Computed values

an isolated pair of neutral Li and Ne atoms (lowest electronic state found, classical scattering by the repulsive part of the potential, by centre-of-mass energy) was studied in scalar-relativistic LDA (remark: not checked against measurements), where its transport cross-section σtr at E = 100 eV equals 1.15 Å², its transport cross-section σtr at E = 300 eV equals 0.462 Å², its transport cross-section σtr at E = 1000 eV equals 0.150 Å² and its transport cross-section σtr at E = 3000 eV equals 0.0454 Å².
Within scalar-relativistic r2SCAN, an isolated pair of neutral Sn and Au atoms (lowest electronic state found, classical scattering by the repulsive part of the potential, by centre-of-mass energy) (remark: not checked against measurements) is found to have a transport cross-section σtr at E = 100 eV of 5.75 Å², a transport cross-section σtr at E = 300 eV of 3.82 Å², a transport cross-section σtr at E = 1000 eV of 2.20 Å² and a transport cross-section σtr at E = 3000 eV of 1.24 Å².
Within scalar-relativistic PBE0, an isolated pair of neutral H and I atoms (lowest electronic state found, classical scattering by the repulsive part of the potential, by centre-of-mass energy) (remark: not checked against measurements) is found to have a transport cross-section σtr at E = 100 eV of 1.23 Å², a transport cross-section σtr at E = 300 eV of 0.569 Å², a transport cross-section σtr at E = 1000 eV of 0.210 Å² and a transport cross-section σtr at E = 3000 eV of 0.0681 Å².
the isolated neutral F–Bi diatomic system (lowest electronic state found, classical scattering by the repulsive part of the potential, by centre-of-mass energy) was studied in scalar-relativistic MP2 (remark: not checked against measurements), where its transport cross-section σtr at E = 100 eV equals 3.55 Å², its transport cross-section σtr at E = 300 eV equals 2.18 Å², its transport cross-section σtr at E = 1000 eV equals 1.11 Å² and its transport cross-section σtr at E = 3000 eV equals 0.542 Å².
Within scalar-relativistic ωB97M-V, the isolated neutral Cl–Tl diatomic system (lowest electronic state found, classical scattering by the repulsive part of the potential, by centre-of-mass energy) (remark: not checked against measurements) is found to have a transport cross-section σtr at E = 100 eV of 4.51 Å², a transport cross-section σtr at E = 300 eV of 2.77 Å², a transport cross-section σtr at E = 1000 eV of 1.50 Å² and a transport cross-section σtr at E = 3000 eV of 0.769 Å².
the isolated neutral B–C diatomic system (lowest electronic state found, classical scattering by the repulsive part of the potential, by centre-of-mass energy) was studied in scalar-relativistic ωB97M-V (remark: not checked against measurements), where its transport cross-section σtr at E = 100 eV equals 1.05 Å², its transport cross-section σtr at E = 300 eV equals 0.450 Å², its transport cross-section σtr at E = 1000 eV equals 0.156 Å² and its transport cross-section σtr at E = 3000 eV equals 0.0469 Å².
Within scalar-relativistic r2SCAN, the isolated neutral Cl–Re diatomic system (lowest electronic state found, classical scattering by the repulsive part of the potential, by centre-of-mass energy) (remark: not checked against measurements) is found to have a transport cross-section σtr at E = 100 eV of 4.09 Å², a transport cross-section σtr at E = 300 eV of 2.57 Å², a transport cross-section σtr at E = 1000 eV of 1.38 Å² and a transport cross-section σtr at E = 3000 eV of 0.712 Å².
Within scalar-relativistic MP2, the isolated neutral Si–Ir diatomic system (lowest electronic state found, classical scattering by the repulsive part of the potential, by centre-of-mass energy) (remark: not checked against measurements) is found to have a transport cross-section σtr at E = 100 eV of 3.86 Å², a transport cross-section σtr at E = 300 eV of 2.45 Å² and a transport cross-section σtr at E = 1000 eV of 1.29 Å².
Within scalar-relativistic LDA, an isolated pair of neutral Ca and Ga atoms (lowest electronic state found, classical scattering by the repulsive part of the potential, by centre-of-mass energy) (remark: not checked against measurements) is found to have a transport cross-section σtr at E = 100 eV of 3.63 Å², a transport cross-section σtr at E = 300 eV of 2.10 Å², a transport cross-section σtr at E = 1000 eV of 1.06 Å² and a transport cross-section σtr at E = 3000 eV of 0.530 Å².
Within scalar-relativistic ωB97M-V, the isolated neutral Br–Ir diatomic system (lowest electronic state found, classical scattering by the repulsive part of the potential, by centre-of-mass energy) (remark: not checked against measurements) is found to have a transport cross-section σtr at E = 100 eV of 4.83 Å², a transport cross-section σtr at E = 300 eV of 3.19 Å², a transport cross-section σtr at E = 1000 eV of 1.82 Å² and a transport cross-section σtr at E = 3000 eV of 1.01 Å².
Within scalar-relativistic LDA, the isolated neutral N–Cu diatomic system (lowest electronic state found, classical scattering by the repulsive part of the potential, by centre-of-mass energy) (remark: not checked against measurements) is found to have a transport cross-section σtr at E = 100 eV of 1.99 Å², a transport cross-section σtr at E = 300 eV of 1.14 Å², a transport cross-section σtr at E = 1000 eV of 0.565 Å² and a transport cross-section σtr at E = 3000 eV of 0.242 Å².
a neutral Se atom interacting with a second neutral Se atom in vacuum (lowest electronic state found, classical scattering by the repulsive part of the potential, by centre-of-mass energy) was studied in scalar-relativistic CCSD(T) (remark: not checked against measurements), where its transport cross-section σtr at E = 100 eV equals 4.19 Å² and its transport cross-section σtr at E = 300 eV equals 2.57 Å².